When Fe₃Hf₂Si (space group P6₃/mmc, #194) is calculated with r²SCAN, the magnetic moment is 0.74 μB/atom.
We ran r²SCAN on YCo4Si2 (space group P42/mnm) and found that its d ln μ/d ln V of the magnetic moment μ is 1.63 and its bulk modulus B is 152 GPa.